Calculated properties

Calculations on a Cu_{Fe} center in tetragonal FeW₂Ta₃ (P4/mmm) (1-in-4 replacement) with r2SCAN+rVV10 (remark: doubtful: it includes the strain energy of another functional's geometry) yield a substitution energy of 0.65 eV. With SevenNet-l3i5 (machine-learned potential), we obtain for a Ni_{Bi} center (next to 3 S) in sulphotsumoite (Bi₃Te₂S) (1-in-18 replacement) (remark: doubtful: it includes the strain energy of another functional's geometry) a substitution energy of 1.25 eV.